Computed values

DFT (LDA) gives a Pd5Zn(10-10) slab (P-62m, #189) (4.1 Å film) (remark: doubtful: it includes the strain energy of another functional's geometry) a surface energy of 2.3 J m⁻².